ScHCl2* → ScCl2* + H* on Al/Sc-terminated Al3Sc(111) was studied in harmonic transition-state theory on rev-vdW-DF2 (remark: this method missed its lab check on barriers), where its log10 of the forward rate constant in s⁻¹ (200 °C) equals 11.3, its log10 of the forward rate constant in s⁻¹ (300 °C) equals 11.6, its log10 of the forward rate constant in s⁻¹ (400 °C) equals 11.9 and its log10 of the backward rate constant in s⁻¹ (300 °C, per site at unit coverages) equals 10.8. A C atom (bonded to 2 O and C, and to Si of the surface) of intact adsorbed EtCOOH on clean NiSi(010) (Pnma setting, b the shortest axis) (coverage 0.89 per nm²) was studied in PBEsol ΔSCF on r²SCAN+rVV10 geometries (remark: not checked against measurements; the thin slab distorts; the surface is metastable, as it has a lower form; at best metastable, as a reacted form is lower; a bond of the surface opens), where its core-level C 1s binding-energy shift (relative to C bonded to 2 O and C in gaseous EtCOOH, after adding the adsorbate-free surface's work function) equals -3.37 eV. Within r²SCAN+rVV10//rev-vdW-DF2, Si2H6* dissociation into SiH3SiH2* + H* on the Ru(0001) surface at an acac coverage of 1.9 nm⁻² (1.59 nm² cell, acac: acetylacetonate) (remark: not checked against measurements; an adsorbate has partly split; it may split as it lands; an adsorbed state may be short-lived) is found to have a reaction energy (each species adsorbed separately) of -0.17 eV. Within transition-state theory with Eckart tunneling on PW6B95-D3(BJ)//ωB97X-D3(BJ), the gas-phase abstraction reaction of HfI4 with SiH3 to give HfI3 and SiH3I (remark: not checked against measurements; a lower saddle may exist; strong spin-orbit coupling is left out) is found to have a log10 of the rate constant in cm³ molecule⁻¹ s⁻¹ (100 °C, high-pressure limit) of -17.9, a log10 of the rate constant in cm³ molecule⁻¹ s⁻¹ (200 °C, high-pressure limit) of -17.1, a log10 of the rate constant in cm³ molecule⁻¹ s⁻¹ (300 °C, high-pressure limit) of -16.5 and a log10 of the rate constant in cm³ molecule⁻¹ s⁻¹ (400 °C, high-pressure limit) of -16.1. The reaction Hf(acac)3* + Hacac(g) → Hf(acac)4* + H* (on O) at a top Hf atom (originally bonded to 5 O) on bare amorphous HfO2 surface (1.19 nm² cell) was studied in r²SCAN+rVV10 (remark: not checked against measurements; a state may be metastable; crowded by its periodic images; one patch of a glass that a learned potential made), where its reaction energy of the ligand's uptake equals -0.82 eV. Within r²SCAN with semicore states, an O atom (bonded to 4 Ga at 1.85 to 2.06 Å) in amorphous Ga2O3 (defect-free, quenched sample 3) (remark: such values missed their lab check; a learned potential made the glass) is found to have a quadrupole coupling C_Q of ¹⁷O of 3.17 MHz. Within r²SCAN + Boltzmann transport, ScRuSi [Pnma] (remark: this method missed its lab check; the mean free path is too short for Boltzmann transport to be reliable) is found to have a phonon-limited resistivity at 295 K (along a) of 131 μΩ cm, a phonon-limited resistivity at 295 K (along b) of 45.1 μΩ cm, a phonon-limited resistivity at 295 K (along c) of 68.6 μΩ cm and a phonon-limited resistivity at 295 K (averaged over directions) of 67.6 μΩ cm. Within DFT (r2SCAN), fluorine substituting for oxygen in amorphous InGaZnO4 generated with a cooling rate of 3 K/ps (at an O site originally bonded to Ga at 1.88 Å, Zn at 2.02 Å, Zn at 2.10 Å, In at 2.29 Å, Fermi level at the conduction band minimum, against ½F2 and ½O2) (remark: a learned potential made the glass; not checked against measurements; one site in one model; in a larger cell the conduction band may take its electrons; the ion has left its site, so it's more like an interstitial near a neutral vacancy) is found to have a formation energy (charge -1) of 0.78 eV.